Computed values

At the r²SCAN level, Sr2Zn6Ga3(10-10) (P-62m) (6.7 Å film) shows an E_vac − E_F of 3.40 eV.
At the HSE06 level, Sc3CuAl2(101) (P4/mmm) (9.2 Å film) shows an E_vac − E_F of 3.67 eV.
According to r2SCAN-L, Co2ZrGe2(100) (I4/mmm) (7.5 Å film) has an E_vac − E_F of 4.41 eV.
At the PBEsol level, CrMn2Al(110) (P4/mmm) (6.0 Å film) (remark: doubtful) shows an E_vac − E_F of 4.90 eV.
At the v2-sregTM level, the (001) surface of layered perovskite Sr2RuO4 (I4/mmm) (19.0 Å film) shows an E_vac − E_F of 2.62 eV.
At the HSE06 level, TiRh2Al3(110) (P4/mmm) (8.3 Å film) shows an E_vac − E_F of 4.42 eV.
At the r2SCAN+SOC level, PtPd3P(100) (C2/m) (10.9 Å film) shows an E_vac − E_F of 4.70 eV.
According to HISS, the (110) surface of Sc5As4S (I4/m) (12.0 Å film) has an E_vac − E_F of 3.74 eV.